Computed values

Formula; Symmetry; Case; Theory; Remark; Result
shorted FeCAP made of (001)-oriented Pca21 Hf0.5Zr0.5O2 and W(110) electrodes; -; 8 cation planes thick, ordered alloy, at +2% biaxial strain, bcc W strained to fit the film, abrupt single-domain model, polarization counted from cubic fluorite, at the interface that the polarization points toward; r2SCAN+rVV10; not checked against measurements; "areal density of contacts from the film's O to the electrode's W 8.5 per nm²; shortest length of contacts from the film's O to the electrode's W 2.02 Å; mean length of contacts from the film's O to the electrode's W 2.09 Å; areal density of contacts from the film's Zr to the electrode's W 13.3 per nm²; shortest length of contacts from the film's Zr to the electrode's W 2.81 Å; mean length of contacts from the film's Zr to the electrode's W 3.20 Å"
hafnon (HfSiO4); -; H(i), at the energy minimum of the migration path; PBEsol; not checked against measurements; "lowest principal value of the elastic dipole (positive if it expands the crystal) (charge +1, Fermi level at the valence band top) -0.8 eV; middle principal value of the elastic dipole (positive if it expands the crystal) (charge +1, Fermi level at the valence band top) 2.2 eV; highest principal value of the elastic dipole (positive if it expands the crystal) (charge +1, Fermi level at the valence band top) 5.1 eV"
AlH3(N(CH3)3)(ads) → AlH3(ads) + N(CH3)3(ads) on NiAl(110) (Al/Ni-terminated); -; -; optB88-vdW//rev-vdW-DF2; this method puts whole depositions too far uphill; reaction energy (each species adsorbed separately) 0.16 eV
α-quartz SiO2; P3221, no. 154; F(O)-P(Si) associate, charge -2, atom: P with 2 O at 1.67 Å and 1 Si at 2.44 Å, part of the defect; r2SCAN; -; Bader charge of P (ground state) 1.15 e
Mg interstitial in hydrogenated amorphous silicon (a-Si:H, 10 at.% H); -; q = 0, average of the lowest-energy sites of the cells; r2SCAN+rVV10 on r2SCAN geometries; "not checked against measurements; a learned potential made the glass"; "solution energy (against bulk Mg) -0.56 eV; solution energy (against a free Mg atom) -2.37 eV"
MoSi2; I4/mmm; free-standing 1.81 nm thick (110) film, 8 atomic layers, with 5.6 H atoms/nm² adsorbed in an ordered layer on the top face, 300 K, current along [1-10]; RPBE on rescaled r2SCAN geometries; not checked against measurements; "ballistic conductance per width (Fermi level shifted by -0.2 eV) 8.06 G₀/nm; ballistic conductance per width (Fermi level shifted by -0.1 eV) 5.80 G₀/nm; ballistic conductance per width (Fermi level shifted by +0.1 eV) 6.82 G₀/nm; ballistic conductance per width (Fermi level shifted by +0.2 eV) 7.65 G₀/nm"
ferroelectric orthorhombic phase of HfO2 with 50% Zr on cation sites, the dopants filling neighbouring cation layers perpendicular to [100] one after another; -; 0 GPa, relaxed Hf16Zr16O64 supercell, single domain, 1-axis on the long axis, 3-axis on the polarization vector as defined from cubic fluorite; r2SCAN+rVV10; not checked against measurements; "piezoelectric constant d33 -2.4 pm/V; piezoelectric constant d31 -2.4 pm/V; piezoelectric constant d32 -2.5 pm/V; piezoelectric constant d15 -2.5 pm/V; piezoelectric constant d24 7.2 pm/V; piezoelectric constant d33,f of a clamped film (along c) -3.93 pm/V"
HF adsorbed on bare TiN(111), ending in Ti; -; coverage 1.08 per nm², intact; r2SCAN+rVV10; "the slab's magnetism is unchecked; the slab's magnetism is probably much exaggerated; at best metastable, as a reacted form is lower in r2SCAN+rVV10"; "net Bader charge on the adsorbate -0.31 e; work function change on adsorption -0.02 eV; magnitude of the adsorbate's Hirshfeld spin moment 0.06 μB"
cleavage of the Si–Sn bond by aqueous OH⁻ in the SiF3-SnH3 cluster model of SiGeSn; -; 3 additional explicit water molecules, 1 M etchant, associative mechanism; ωB97M-V/C-PCM//B3LYP-D4; "this method missed its lab check; the change with temperature is unreliable; rough, as its top isn't a saddle"; log10 of the Eyring rate per bond in s⁻¹ (80 °C, 1 mol/L of etchant) 5.5
Ga–O bond cleavage in Ga(OH)F(H2O)-OGa(OH)2(H2O) (a cluster model of Ga2O3) by H2O2 in aqueous solution with the reagent's O–O bond left intact; -; 3 additional explicit waters, etchant concentration 1 mol/L, via initial coordination of the entering group to the metal; LC-ωPBE-D3(BJ)/SMD//B3LYP-D4; "this method missed its lab check; the metal has fewer neighbors than in many solids, so may react far more easily than its film; the metal may hold too few waters; ωB97M-V's barriers on metals are below measured ones; forms with a further bridge, which can be much lower, were left out"; "Gibbs energy barrier at 25 °C (largest rise from the reactants or any minimum reached first) 48.0 kJ/mol; log10 of the Eyring rate per bond in s⁻¹ (25 °C, 1 mol/L of etchant) 4.4"
C_O near the a-SiO2/a-InGaZnO4 interface (model 2); -; 2.0 Å into the a-InGaZnO4 from interface 1; TASK; "one site in one model; the glass itself may hold the carrier; includes a wider rearrangement of the stack; an unsure charge correction; the same calculation in HSE06 missed its lab check"; transition level above valence band of amorphous InGaZnO4 (+4/+1) 1.73 eV
OH adsorbed on amorphous HfO2 with 6.7 OH per nm²; -; molecular adsorption, coverage 0.84 nm⁻²; r2SCAN+rVV10; one small patch, and a learned potential made the glass; "deformation energy of the surface 2.71 eV; deformation energy of the adsorbate 0.01 eV; interaction energy of the deformed adsorbate and surface -4.37 eV; nonlocal dispersion term of the adsorption energy -0.14 eV; zero-point energy change on adsorption 0.15 eV; highest harmonic wavenumber of the adsorbate 3808 cm-1"
Ge (001) (2x1, otherwise H-covered, dimer partner of first atom: 1 Sb); -; reaction Cl* + H* → HCl(g) (recombinative desorption) at neighbouring atoms of two dimers in one row (Ge-Cl and Ge-H), no Sb–H bond, A = 2.56 nm²; RPBE//r2SCAN+rVV10; not checked against measurements; reaction energy (to the separated products) 1.60 eV
perovskite SrTiO3 with 1 Y and 1 Ta both substituting for Ti per 4 formula units; -; lowest-energy configuration found, zero stress, space group P1, pseudocubic axes a ≤ b ≤ c, single-domain response at 0 K and constant strain; LDA; "the same calculation in r2SCAN+rVV10 missed its lab check; the cell is polar, so this may be a frozen ferroelectric's response; omits the quantum motion that keeps real SrTiO3 non-polar"; "lowest principal static permittivity 30.5; middle principal static permittivity 39.1; highest principal static permittivity 86.4"
adsorbate-free Ge(100) with p(2×2) dimer buckling; -; reaction SiH4 → SiH3* + H*, lateral cell area: 1.28 nm²; optB88-vdW//r2SCAN+rVV10; not checked against measurements; reaction energy (from the separated reactants to the adsorbed products) -1.18 eV
amorphous In-Ga-Zn oxide (In:Ga:Zn = 5:1:6); -; O atom (bonded to 2 Ga and 1 Zn at 1.83 to 1.95 Å), defect-free, quenched sample 2; HSE06 on r2SCAN geometries; "such values missed their lab check; a learned potential made the glass"; quadrupole coupling C_Q of ¹⁷O 5.05 MHz
an O vacancy with added H and F near the interface of amorphous HfO2 on amorphous InGaZn4O7; -; 0.2 Å into the amorphous HfO2 from interface 1; r2SCAN; "one site in one model; shallow levels aren't counted; includes a wider rearrangement of the stack"; stable charge across the gap of amorphous InGaZn4O7 2 e
Ir3Zr5; P63/mcm, no. 193; r2SCAN-optimized geometry; HSE06; -; "ballistic conductance per area (across the (0001) plane) 0.506 ×10¹⁵ S/m²; ballistic conductance per area (across the (10-10) plane) 0.294 ×10¹⁵ S/m²; ballistic conductance per area (across the (11-20) plane) 0.294 ×10¹⁵ S/m²; ballistic conductance per area (across the (10-11) plane) 0.460 ×10¹⁵ S/m²"
PtBr(CO)⁺ formation via neutral loss of CO from PtBr(CO)2⁺ in the gas phase; -; -; ωB97M-V//ωB97X-D3(BJ); not checked against measurements; dissociation energy at 0 K 2.16 eV
N dopant at the O site of amorphous In-Zn-O with cation ratio In:Zn = 1:1; -; O site, original bond lengths 1.95 Å (Zn), 2.05 Å (In), 2.11 Å (In); HSE06; "a learned potential made the glass; not checked against measurements, and a related check on crystals missed; a single hole may be bound too weakly; one site in one model"; "transition level below conduction band (+1/0) -0.06 eV; transition level below conduction band (0/-1) 0.53 eV; transition level above valence band (+1/0) 2.15 eV; transition level above valence band (0/-1) 1.57 eV"
bare cubic TaN(100), distorted; -; reaction MoO2Cl2 → MoOCl2* + O*, cell footprint 1.54 nm², gas pressure set to 10 Pa; transition-state theory on rev-vdW-DF2//r2SCAN+rVV10; "this method missed its lab check on sticking probabilities; a higher saddle may lie on the way; a structure isn't fully relaxed; its electronic state is in doubt; other bonds change too; the ideal slab's distortion is peculiar to this cell; the product can fall back, so it assumes a further step that takes 1 s; the product is barely a minimum; the saddle may be that of another motion; with estimated vibrations"; "log10 of the net rate per site in s⁻¹, ignoring competing reactions (150 °C) -14.2; log10 of the net rate per site in s⁻¹, ignoring competing reactions (250 °C) -11.4; log10 of the net rate per site in s⁻¹, ignoring competing reactions (350 °C) -9.5; log10 of the net rate per site in s⁻¹, ignoring competing reactions (450 °C) -8.1"
uncharged aqueous species [SeO2(OH)2]; -; singlet, tetrahedral structure; B3LYP-D4/C-PCM with no outer waters; -; "shortest bond length from Se to oxo 1.606 Å; longest bond length from Se to oxo 1.613 Å; bond length from Se to hydroxide 1.750 Å"
(0001) surface of graphite; -; one impact of a neutral 5 eV Ar atom, 45° off normal, 0 K slab, initial line of flight 2.00 and 1.01 Å from two outermost-layer C atoms; r2SCAN molecular dynamics; "not checked against measurements; the total energy wasn't well conserved; one trajectory, not a mean"; "kinetic energy of the reflected Ar 2.77 eV; share of its energy that the reflected Ar keeps 55.4 %"
β-Si3N4; -; Ag(i), total magnetization (μB): 1 for q = 0, 0 for q = -1; HISS; such values missed their lab check; "vertical emission energy if radiative (electron capture at charge 0) 0.32 eV; vertical photoionization energy (electron release from charge -1) 2.35 eV; vertical emission energy if radiative (hole capture at charge -1) 4.27 eV; vertical photoionization energy (hole release from charge 0) 6.30 eV"